We ran harmonic transition-state theory on optB88-vdW//rev-vdW-DF2 on the surface reaction Ir(CH₂CHCH₂)(CO)₃_ads → Ir(CH₂CHCH)(CO)₃_ads + H_ads on Ir(111) with 3.1 × 10¹⁴ cm⁻² of preadsorbed CH₂CHCH₂ (1.61 nm² cell) (remark: the same calculation in rev-vdW-DF2 missed its lab check on clean surfaces' barriers; a bond is so stretched that an adsorbate may be little more than its pieces; a ligand is bound by another atom than usual; the barrier may be far too high, as the path may not begin at the reactant's lowest pose; may be too fast, as any rise to the separated fragments isn't counted) and found that its log10 of the forward rate constant in s⁻¹ at 200 °C is 5.5, its log10 of the forward rate constant in s⁻¹ at 300 °C is 6.9 and its log10 of the forward rate constant in s⁻¹ at 400 °C is 7.9.
We ran r2SCAN on N on O's site in HfO2 (Pca21) (on the O site with 4 Hf neighbours at a mean 2.18 Å, net spin 0 μB at charge +5 and 1 μB at charge +4, in a metastable form at charge +5) (remark: it has rearranged away from the named sites; one charge is never the lowest (negative U); an unsure charge correction; one charge would lose its carrier to a band; a lower structure may be missing; from an extrapolated curve; such values missed their lab check) and found that its relaxation energy in charge state +5, from the equilibrium geometry of charge state +4 is 0.77 eV and its S_HR in charge state +5, from the geometry of charge state +4 is 23.
When gaseous Ru(CO)(N2) (name: carbonyl(dinitrogen)ruthenium) is calculated with G0W0@ωB97X-D3(BJ)//ωB97X-D3(BJ) (remark: not checked against measurements), the ionization energy of occupied level 7, counted from the highest, degenerate levels grouped is 15.0 eV, the ionization energy of occupied level 8, counted from the highest, degenerate levels grouped is 16.3 eV, the ionization energy of occupied level 9, counted from the highest, degenerate levels grouped is 16.9 eV, the ionization energy of occupied level 10, counted from the highest, degenerate levels grouped is 18.2 eV, the ionization energy of occupied level 11, counted from the highest, degenerate levels grouped is 20.1 eV and the ionization energy of occupied level 12, counted from the highest, degenerate levels grouped is 33.9 eV.
When gaseous SO2I2 (name: diiododioxosulfur) is calculated with binary-encounter-Bethe (BEB) theory on G0W0 levels//ωB97X-D3(BJ) (remark: not checked against measurements), the electron-impact TICS at 100 eV is 15.0 Å², the electron-impact TICS at 200 eV is 11.6 Å², the electron-impact TICS at 500 eV is 6.72 Å² and the electron-impact TICS at 1000 eV is 4.05 Å².
We ran r2SCAN on Co at the Si position in zinc-blende SiC (net spin 4 μB at charge -1 and 3 μB at charge -2) (remark: the spin is unsure) and found that its ΔQ (-1/-2) is 0.42 amu^½ Å and its largest single-atom relaxation between charge states -1 and -2 is 0.02 Å.
We ran r²SCAN with HSE06 band edges on Sc at the Li position in ferroelectric LiTaO₃ (remark: a further charge may be stable) and found that its highest thermodynamically stable charge state is 2 e and its lowest thermodynamically stable charge state is 1 e.
We ran rev-vdW-DF2 with HSE06 band edges on Li at the Te position in alpha-TeO₂ (P4₁2₁2) (with the pure elements as reservoirs) (remark: not checked against measurements) and found that its midgap formation energy is -0.63 eV and its most stable charge state with the Fermi level at midgap is -3 e.
We ran binary-encounter-Bethe (BEB) theory on Hartree-Fock orbitals with an ωB97M-V threshold on gaseous NbCl5(OMe2) (name: pentachloro(dimethyl ether)niobium) (remark: not checked against measurements) and found that its total electron-impact ionization cross section at the peak is 25.3 Å² and its E(σ_max) for electron-impact ionization is 76 eV.
When an In atom (bonded to 5 O; to 6 O without the defect; 2.40 Å from the defect) at an O vacancy (charge +2; the missing O was bonded to 4 In; nearest metals In at 2.1 Å, In at 2.2 Å, In at 2.4 Å, In at 2.6 Å and In at 3.5 Å) in In-Ga-O in the amorphous phase (In:Ga at. ratio 3:1) is calculated with r2SCAN (remark: such values missed their lab check, which had only other elements; a learned potential made the glass; the structure isn't a minimum in HSE06), the quadrupole coupling constant C_Q of ¹¹⁵In is -151 MHz and the electric field gradient asymmetry parameter is 0.72.
We ran r2SCAN on a Ga atom (neighbours O at 1.81, 1.82 and 1.86 Å; H at 1.67 Å; nearest metal Zn at 2.85 Å; 1.67 Å from the defect) at an O vacancy holding one H (charge +1; as H on metal; the missing O was bonded to 2 Ga and 1 Zn; nearest metals Ga at 1.8 Å, Ga at 1.9 Å, Zn at 2.2 Å, Ga at 2.9 Å and Zn at 3.4 Å) in amorphous multicomponent oxide with In, Ga and Zn cations in a mole ratio of 1:3:2 (remark: not checked against measurements; a learned potential made the glass; without the cell's charged background, about 0.2 eV higher per unit of positive charge; with the core hole its sign may differ) and found that its Ga 1s binding energy shift without final-state effects, relative to the Ga average in the defect-free film is 0.81 eV and its ΔE_B(Ga 1s, initial state) with respect to the same site in the defect-free cell is 0.62 eV.
When N on Si's site near the interface of pseudomorphic Si0.75Ge0.25 on Si(001) (2.4 Å into the Si0.75Ge0.25 from interface 1, at a site bonded to 4 Si) is calculated with HSE06 (remark: one site in one model), the total spin moment in charge state 0 is 1 μ_B, the d(N–Si), shortest bond of the N atom, q = 0 is 1.834 Å, the net atomic charge on the N atom from IAO population analysis, charge state 0 is -0.95 e and the maximum on-site spin moment from Hirshfeld partitioning, on Si, charge state 0 is 0.48 μ_B.
We ran r2SCAN on an O atom (neighbours Zn at 1.91 Å (which has 4 O), Ga at 1.94 Å (5 O), Ga at 1.97 Å (5 O), Zn at 2.25 Å (5 O)) in amorphous multicomponent oxide with In, Ga and Zn cations in a mole ratio of 2:1:2 (defect-free, quenched sample 6) (remark: not checked against measurements; a learned potential made the glass) and found that its O 1s binding energy shift without final-state effects, relative to the O average in the defect-free film is -0.40 eV.
We ran r²SCAN+rVV10 on r²SCAN geometries on amorphous Al₃O₃N with one added W atom (charge +2, Fermi level at mid-gap, mean over cells' lowest sites) (remark: not checked against measurements; a learned potential made the glass; the glass settled further in some cells) and found that its insertion energy relative to bulk W is 4.85 eV and its solution energy relative to an isolated W atom is -3.50 eV.
We ran r²SCAN ΔSCF on a vacant Ga site adjacent to In at the Ga position in β-Ga₂O₃ (charge -3, on the Ga site with 4 O at 1.84 to 1.87 Å, the Ga site with 4 O at 1.84 to 1.87 Å, the Ga site with 4 O at 1.84 to 1.87 Å and the Ga site with 6 O at 1.94 to 2.08 Å, atom: Ga with 6 O at 1.89 to 2.17 Å, part of the defect) (remark: such values missed their lab check, which had only other elements) and found that its Ga 2p BE shift referenced to the mean over Ga sites in the pristine host is -1.41 eV, its initial-state component of the Ga 2p XPS chemical shift, referenced to the mean of all gallium sites in the defect-free crystal is -1.42 eV and its final-state term of the Ga 2p CLS (referenced to the mean of all Ga sites in the defect-free bulk) is 0.01 eV.
When reacted ClF3 (split into ClF2 (on Ti) and F (on Ti)) on TiN(111), with a full layer of NH in the places of the next N (coverage 1.08 per nm²) is calculated with r²SCAN on r²SCAN+rVV10 geometries (remark: an idealized termination; other products may be lower), the WF after adsorption is 4.69 eV.
We ran r2SCAN on an In atom (bonded to 6 O; 2.76 Å from the defect) at interstitial H (charge +1; as a hydroxyl; nearest metals Ga at 2.2 Å, Zn at 2.4 Å, Ga at 2.7 Å, In at 2.8 Å and In at 2.9 Å) in amorphous multicomponent oxide with In, Ga and Zn cations in a mole ratio of 1:4:1 (remark: not checked against measurements; a learned potential made the glass; without the cell's charged background, about 0.2 eV higher per unit of positive charge; with the core hole its sign may differ) and found that its In 1s binding energy shift without final-state effects, relative to the In average in the defect-free film is -0.40 eV and its ΔE_B(In 1s, initial state) with respect to the same site in the defect-free cell is 0.14 eV.
We ran r²SCAN with HSE06 band edges on Ce at the B position in c-BN (remark: not converged with the cell's size; not checked against measurements) and found that its zero-phonon line (ZPL) for hole capture at q = 0 is 3.91 eV, its relaxation energy for hole capture in charge state 0 is 0.39 eV, its mean energy of the phonons coupled to hole capture by a centre of charge 0 is 138 meV, its lower limit of the Huang-Rhys parameter for hole capture at q = 0 is 2.8, its classical nonradiative hole-trapping barrier (defect charge 0 before capture) is 7.88 eV and its spectral width of the emission at T = 300 K (h⁺ capture, initial q = 0) is 0.55 eV.
We ran DD-PBE0 on HSE06 geometries on Nb at the Al position in alpha-Al₂O₃ (charge +1, spin 1/2, about C1 symmetry, nucleus: O with 3 Al at 1.86 to 2.03 Å and 1 Nb at 2.09 Å, 2.09 Å from the atom with the most spin) and found that its Fermi contact hyperfine coupling a_iso of ¹⁷O is -3.62 MHz, its ¹⁷O anisotropic HFCC A_aniso (A∥ = A_iso + 2A_aniso) is -4.49 MHz, its eQV_zz/h at the ¹⁷O nucleus is 2.77 MHz and its net unpaired spin inside the atomic Voronoi polyhedron is 0.037 electrons.
When the band of the Hf-O stretch of O bonded to Hf and O (mixed with the bend of OH bonded to Hf and Si; 2 modes per cell) at the reacting site after the step O-HfCl3* + H2O2 → O-HfCl2(OOH)* + HCl (earlier: HfCl4 binds at O-H and loses Cl as HCl) on α-cristobalite SiO2(101) with 4.9 single silanols per nm² (1.6 nm² cell) is calculated with r²SCAN+rVV10 (remark: such values missed their lab check in r2SCAN+rVV10; the product may have lower forms; less sure, as it couples to atoms that were held), the ν̃_harm of the band's lowest-wavenumber component is 513 cm⁻¹ and the harmonic vibrational frequency of the band's highest mode is 531 cm⁻¹.
We ran RPBE//r²SCAN+rVV10 on the etch step (*C)3CH + HCl(g) → (*C)3CCl + H2(g) (HCl replacing H) on diamond(111):H at one monolayer, one H bonded to each outermost C atom (0.88 nm² cell) (remark: r2SCAN+rVV10 missed its lab check on barriers; the saddle may be that of another motion) and found that its activation energy from the adsorbed state is 2.74 eV, its transition-state energy minus the sum of the isolated reactant energies is 2.78 eV, its reverse activation barrier with respect to the adsorbed final state is 1.77 eV and its overall energy barrier (largest increase from any state to a subsequent one, including desorption) is 2.78 eV.
We ran r²SCAN+rVV10 on a 2-QL In₂Te₃ film (α-In₂Se₃ prototype) with AcBbA–BcCaB stacking and a tetrahedral–tetrahedral interface (sites lettered from the bottom, anions in capitals) (remark: not checked against measurements; a layer's own planes slip at some shifts, so it may keep its form only by symmetry) and found that its interlayer gap Δz between the interfacial atomic planes is 3.380 Å, its out-of-plane potential difference (top minus bottom, in vacuum) is -30.6 mV, its rigid-layer shear (C) mode frequency is 10.5 cm⁻¹, its LB mode frequency (rigid-layer approximation) is 17.6 cm⁻¹, its ΔV (electrostatic potential averaged over atomic sites, top layer − bottom layer) is -32.0 mV and its net electron gain of the top layer from the bottom layer is 1.01 ×10¹² cm⁻².
When the aqueous cleavage of the Hf-O bond of Hf(OH)3-OY(OH)2(H2O) (a cluster model of doped or mixed HfO2) by H2O2 (keeping its O-O bond) (3 further explicit waters, etchant at 1 mol/L, a path on which the metal first binds the new group) is calculated with r²SCAN-D4/SMD//B3LYP-D4 (remark: this method missed its lab check; includes the metal's uptake of water; the metal may hold too few waters; forms with a further bridge, which can be much lower, were left out), the relative Gibbs energy of the pre-reactive complex (25 °C, separated reactants as zero) is -106.0 kJ/mol, the relative Gibbs energy of TS1 (Hf-O bond forming and H transfer, 25 °C, separated reactants taken as zero) is -91.1 kJ/mol, the Gibbs free energy at 25 °C of intermediate Int1 (after the metal binds a new ligand other than water, before bond cleavage) referenced to the infinitely separated reactants is -126.6 kJ/mol, the G_rel of the 2nd TS (2 H transfers, T = 25 °C, zero at isolated reactants) is -124.7 kJ/mol, the ΔG of the second intermediate vs. separated reactants (bond intact, new ligand other than H2O on the metal, 25 °C) is -139.7 kJ/mol and the TS3 free energy vs. free reactants (Hf-O bond rupture, 25 °C) is -82.1 kJ/mol.
We ran r²SCAN ΔSCF on r²SCAN+rVV10 geometries on a C atom (in CH2O2; bonded to H and 2 O, and to Si of the surface) of reacted HCOOH (inserted into a surface Si-Si bond) on Si(100)-(2×1) with one NH₂ and one H coadsorbed on each dimer in a non-alternating arrangement along the row (coverage 0.85 per nm²) (remark: not checked against measurements; other products may be lower) and found that its shift in carbon 1s binding energy from that of carbon bonded to H and 2 O in HCOOH vapour is -4.40 eV, its initial-state contribution to the C 1s core-level shift relative to C bonded to H and 2 O in gaseous HCOOH is -1.08 eV and its ΔE_FS(C 1s) relative to C bonded to H and 2 O in gaseous HCOOH is -3.32 eV.
When the band of the antisymmetric Rh-N stretch of NH bonded to N and two Rh (one mode per cell) at the reacting site after the step N2H4 → NHNH2* + H* (N2H4 dissociates at a bond to H) on pristine Rh(111) (1.0 nm² cell) is calculated with r²SCAN+rVV10 (remark: such values missed their lab check in r2SCAN+rVV10; the product may have lower forms), the wave number (harmonic) is 376 cm⁻¹ and the harmonic wavenumber with deuterium substituted for hydrogen is 334 cm⁻¹.